| Compound | Case | Theory | Remark | Result |
|---|---|---|---|---|
| amorphous In-Ga-Zn-O (In:Ga:Zn = 4:1:1) | O atom (bonded to 2 In and 1 Ga; 3.15 Å from the defect) at an O vacancy holding one H (charge +1; as H on metal; the missing O was bonded to 4 In; nearest metals In at 2.1 Å, In at 2.3 Å, In at 2.5 Å, In at 2.6 Å and Ga at 3.3 Å) | HSE06 on r2SCAN geometries | such values missed their lab check; a learned potential made the glass | ¹⁷O quadrupole coupling constant (C_Q) 5.41 MHz |
| amorphous GaZnO_x (Ga/Zn = 1/1) | O atom (bonded to 1 Ga and 3 Zn at 1.92 to 2.18 Å), sample 4, generated by quenching, no defect introduced | r2SCAN meta-GGA | such values missed their lab check; a learned potential made the glass | ¹⁷O quadrupole coupling constant (C_Q) -2.47 MHz; electric field gradient asymmetry parameter 0.71 |